DFT results

## Mg3Se3TeZn [Pmm2]
SevenNet-0 (machine-learned potential) results
mean atomic volume: 28 Å^3/atom

## AuKS3(0 0 1) surface [C2/c], film thickness 10.3 Å
r²SCAN+D3(BJ)-ATM results
specific surface energy: 0.2 J/m²

## Mn3NSn [Cmcm]
DFT-HSE06 results
remark: doubtful: it relaxed to a cell whose proportions differ from the given one's by over 8%
net spin moment: 2.6 μB/atom
lab value: Mn3NSn (perovskite, Pm-3m): saturation moment per atom = 0.396 μB (ferromagnetic, per Mn atom)

## AlSZr3 [Cmcm]
DFT-HSE06 results
electronic density of states near the Fermi level (within about 0.4 eV): 0.519 states/eV per atom